Task: estimate the rSCAN result for NaHSe (sodium hydroselenide) [P21/m] (remark: doubtful: it includes the strain energy of another functional's geometry).
Answer: E_f -0.71 eV/atom
As measured, NaHSe (II, R-3m) has a formation enthalpy of -27.8 kcal/mol.

Q: What does PET-OMAD-S+D3(BJ) (machine-learned potential) give for K2NaSbS2Se2 [Fmm2]?
A: The E_f is -0.90 eV/atom.

Q: What does r²SCAN+rVV10 give for PdNb2Te6 [C2/m]?
A: The E_f is -0.48 eV/atom.

Q: What does r²SCAN give for Sc2Se2Te [Immm]?
A: The E_f is -1.78 eV/atom.